[r²SCAN+rVV10] C7H14CuN4S2 (P2_1): site moments (Cu) = 0.62 μB
[r2SCAN meta-GGA] Ga3La2Rh4Y (P-4m2): volume = 20.2 Å³ per atom